{"formula": "InGaZnO4 (amorphous, low density, 5.53 g/cm³)", "case": "O atom (bonded to 1 In and 3 Zn at 1.93 to 2.31 Å), undefected host, quenched structure no. 5", "xc": "r2SCAN meta-GGA", "remark": "such values missed their lab check; a learned potential made the glass", "¹⁷O quadrupolar coupling constant C_Q [MHz]": 2.67, "asymmetry ηQ of the quadrupole coupling tensor": 0.34}